Si2ZrGeO8 (I-42m) by PBEsol => formation energy per atom -2.40 eV per atom
TaPtS2Se2 (Cm) by rev-vdW-DF2 => formation energy per atom -0.65 eV per atom
Sc2OS2 (P4/nmm) by HSE06+D3(BJ) => formation energy per atom -2.74 eV per atom
AlCu2Ti (P4/mmm) by PBEsol => formation energy per atom -0.21 eV per atom
Pd5CrTe (P4/mmm) by r²SCAN => formation energy per atom -0.23 eV per atom
Ca6SO2Cl6 (P-31m) by r²SCAN+D3(BJ) => formation energy per atom -2.77 eV per atom
C12H12I4CuN2 (P-1) by LDA (remark: doubtful: it includes the strain energy of another functional's geometry) => formation energy per atom -0.13 eV per atom
NbMo4Co (F-43m) by GAM (remark: not the ground state; doubtful) => formation energy per atom 0.50 eV per atom
C6H28N6S6Pb2 (P-1) by LDA => formation energy per atom -0.44 eV per atom
Zn3Hg4Te7 (R3m), R3m order with 29% unlike pairs by PET-OMAD-S (machine-learned potential) => formation energy per atom -0.23 eV per atom
MnNi3Lu2Ge4 (P-4m2) by MS-PBEl (remark: doubtful: it includes the strain energy of another functional's geometry) => formation energy per atom -0.63 eV per atom
Bi2S2Te (Immm) by PBEsol => formation energy per atom -0.25 eV per atom